First-principles data

crystal & space group & case & functional & mean O 1s core-electron binding energy (CEBE) neglecting final-state effects [eV] & range of initial-state O 1s binding energies across sites [eV] \\
\hline
clinopyroxene magnesium metagermanate & C2/c, no. 15 & element: O & r2SCAN, initial state alone & 526.90 & 1.44 \\